Simulation summary

| formula | space group | case | method | total magnetization of the cell [Bohr magnetons] | max. atomic spin moment m_s [Bohr magnetons] |
|---|---|---|---|---|---|
| hexagonal In2GaAlO6 | P-6m2 | neutral In vacancy, simulation box of 30 atoms | PBEsol | 3 | 0.297 |